First-principles data

Q: What does optB88-vdW give for Sn substituting for Si in HfNi4Si2 [P42/mnm] (1 in 8)?
A: The electronic density of states near the Fermi level (within about 0.4 eV) is 0.741 states/eV per atom.

Q: What does DFT (PBEsol) give for a neutral Ru-on-Cr antisite defect (Ru<sub>Cr</sub>) in tetragonal CrRu<sub>2</sub>Co [No. 123] (32 atoms per supercell)?
A: The electronic density of states near the Fermi level (within about 0.4 eV) is 1.125 states/eV per atom, the spin polarization ratio near the Fermi energy is 11.03 % and the maximum site-projected spin moment is 0.769 μB.

Q: What does DFT (PBEsol) give for B replacing C (B<sub>C</sub>) in tetragonal TiNb<sub>4</sub>C<sub>4</sub> [No. 87] (on 1 of 16 sublattice sites)?
A: The electronic density of states near the Fermi level (within about 0.4 eV) is 0.420 states/eV per atom.

Task: estimate the HISS result for neutral interstitial Sc (Sc<sub>i</sub>) in tetragonal Sc<sub>2</sub>Sn<sub>3</sub>Bi [No. 141] (24 atoms per supercell).
Answer: electronic density of states near the Fermi level (within about 0.4 eV) 0.376 states/eV per atom